DFT results

## Be3HgTe4 (P-43m)
GGA-PBEsol results
remark: doubtful
mean high-frequency relative permittivity: 9.239
n∞ (orientational average): 3.040

## Sr2BiSbO6 (C2/m)
GGA-PBEsol results
mean high-frequency relative permittivity: 5.157
n∞ (orientational average): 2.271

## LaYGeMoO8 (I-4)
r2SCAN+D3(BJ) results
mean high-frequency relative permittivity: 4.330
n∞ (orientational average): 2.081
Δn (ne − no): -0.057

## MgCdO2 (R-3m)
HLE16 results
mean high-frequency relative permittivity: 3.720
n∞ (orientational average): 1.929
Δn (ne − no): 0.036

## Ca4Te3O (Pm-3m)
SOGGA results
remark: doubtful
mean high-frequency relative permittivity: 6.742
n∞ (orientational average): 2.597

## YAgSe2 (C2)
EV93 results
mean high-frequency relative permittivity: 7.868
n∞ (orientational average): 2.805

## CaPdO3 (Cmcm)
GGA-PBEsol results
remark: doubtful
mean high-frequency relative permittivity: 9.086
n∞ (orientational average): 3.014

## CdZn3SeTe3 (Amm2), under biaxial strain of +1% in the (010) plane, other dimensions fixed
r2SCAN meta-GGA results
remark: doubtful
mean high-frequency relative permittivity: 7.543
n∞ (orientational average): 2.746

## tetragonal lanthanum oxyfluoride
GGA-PBEsol results
mean high-frequency relative permittivity: 3.653
n∞ (orientational average): 1.911
Δn (ne − no): -0.115

## BaSr2Y4O9 (R3)
GGA-PBEsol results
mean high-frequency relative permittivity: 4.069
n∞ (orientational average): 2.017
Δn (ne − no): 0.016

## CdAl2SeTe3 (P1)
GGA-PBEsol results
mean high-frequency relative permittivity: 7.987
n∞ (orientational average): 2.826

## Mg2AuAlTe4 (I-42m)
GGA-PBEsol results
remark: doubtful
mean high-frequency relative permittivity: 8.206
n∞ (orientational average): 2.865

## BaCa2Bi2 (P-3m1)
GGA-PBEsol results
remark: doubtful
mean high-frequency relative permittivity: 9.390
n∞ (orientational average): 3.064

## Rb2BaSnI6 (R3)
SG4 results
mean high-frequency relative permittivity: 3.825
n∞ (orientational average): 1.956
Δn (ne − no): -0.003

## Cd6Se2TeS3 (P1)
GGA-PBEsol results
remark: doubtful
mean high-frequency relative permittivity: 7.584
n∞ (orientational average): 2.754

## Fr2MgZnI6 (P-3m1)
HLE16 results
mean high-frequency relative permittivity: 3.001
n∞ (orientational average): 1.732
Δn (ne − no): 0.051

## Ga3BP3As (Amm2), on the lattice of Ga3BP3Sb
GGA-PBEsol results
remark: doubtful
mean high-frequency relative permittivity: 12.14
n∞ (orientational average): 3.485

## Ra2LuBiO6 (C2/m), with the lattice vectors of Ra2LaBiO6
r2SCAN meta-GGA results
remark: doubtful
mean high-frequency relative permittivity: 4.944
n∞ (orientational average): 2.224

## K2Na2ZrS3Se (Cm)
GGA-PBEsol results
remark: doubtful: the cells may differ in a second way, such as a distortion that only some of them made, so their differences needn't come from the stated change
mean high-frequency relative permittivity: 3.051

## AgAuCdSiS4 (I-4)
GGA-PBEsol results
remark: doubtful
mean high-frequency relative permittivity: 8.401
n∞ (orientational average): 2.898

## SrPtWO6 (P312)
DFT-LDA results
mean high-frequency relative permittivity: 5.277
n∞ (orientational average): 2.297
Δn (ne − no): -0.623

## BeAgAuSiS4 (I-4)
r2SCAN meta-GGA results
mean high-frequency relative permittivity: 6.615
n∞ (orientational average): 2.572
Δn (ne − no): -0.095

## Cs3TaS4 (I-43m)
EV93 results
mean high-frequency relative permittivity: 3.246
n∞ (orientational average): 1.802
Δn (ne − no): 0.000

## SrMg2SbBi (P3m1)
GGA-PBEsol results
remark: doubtful
mean high-frequency relative permittivity: 11.49
n∞ (orientational average): 3.390